Calculated properties

| crystal | case | theory | remark | result |
|---|---|---|---|---|
| amorphous gallium zinc oxide with an atomic Ga:Zn ratio of 5:1 | Ga atom (bonded to 5 O; 2.10 Å from the defect) at an O vacancy (charge 0; the missing O was bonded to 3 Ga; nearest metals Ga at 1.6 Å, Ga at 1.7 Å, Ga at 2.1 Å, Zn at 2.8 Å and Ga at 3.0 Å) | r2SCAN | not checked against measurements; a learned potential made the glass; with the core hole its sign may differ | initial-state Ga 1s core-level binding energy shift relative to the Ga average in the defect-free film -0.03 eV; initial-state ΔBE(Ga 1s) vs. the same atom without the defect 0.13 eV |
| amorphous In-Ga-Zn oxide (In:Ga:Zn = 1:4:1) | Ga atom (neighbours O at 1.83, 1.85, 1.85, 2.01 and 2.17 Å; nearest metal Ga at 2.93 Å), defect-free, quenched sample 7 | r2SCAN | not checked against measurements; a learned potential made the glass | initial-state Ga 1s core-level binding energy shift relative to the Ga average in the defect-free film -0.13 eV |
| amorphous gallium zinc oxide with an atomic Ga:Zn ratio of 2:1 | Ga atom (neighbours O at 1.82, 1.87 and 1.89 Å; H at 1.59 Å; nearest metal Zn at 2.95 Å; 1.59 Å from the defect) at an O vacancy holding one H (charge +1; as H on metal; the missing O was bonded to 2 Ga and 1 Zn; nearest metals Ga at 1.9 Å, Zn at 2.0 Å, Ga at 2.5 Å, Ga at 2.5 Å and Zn at 3.5 Å) | r2SCAN | not checked against measurements; a learned potential made the glass; includes a lasting rearrangement of the glass; without the cell's charged background, about 0.2 eV higher per unit of positive charge; with the core hole its sign may differ | initial-state Ga 1s core-level binding energy shift relative to the Ga average in the defect-free film 0.51 eV; initial-state ΔBE(Ga 1s) vs. the same atom without the defect 0.42 eV |